Computed values

ωB97M-V without VV10//ωB97X-D3(BJ) run on gaseous RhCp(CO)(PH3), name: carbonyl(cyclopentadienyl)(phosphine)rhodium finished: magnitude of the dipole moment = 2.36 D
PBE0-D3(BJ) run on gaseous Ni(CO)3(OH2) finished: magnitude of the dipole moment = 3.81 D, ε_HOMO = -6.81 eV, theoretical ΔE_HOMO-LUMO = 4.93 eV, zero point energy = 126.4 kJ/mol, standard entropy S° at 298 K = 432 J/(mol K), harmonic wavenumber of the strongest infrared band = 2106 cm⁻¹